| Formula | System | Theory | Remark | Mean bond distance of the stretching bonds [Å] |
|---|---|---|---|---|
| Q³ α-cristobalite SiO2(101) surface (4.9 SiOH nm⁻²) | band of the Si-O stretch of OH bonded to Si (mixed with the motion of the slab's own bonds; the higher in wavenumber of 2 such; 3 modes per cell) at the reacting site after the step O-MoCl4* + BEt3 → O-MoEtCl3* + BEt2Cl (earlier: MoCl5 binds at O-H and loses Cl as HCl), 1.6 nm² supercell | rev-vdW-DF2 | the product may have lower forms | 1.634 |